Calculated properties

Within DFT (PBEsol), orthorhombic PdNiV₈ (Cmmm) (remark: doubtful: the cell and its end members may not have kept one structure) is found to have an energy relative to the composition-weighted average of V₄Pd and V₄Ni in their I4/mmm forms of 14.85 meV/atom.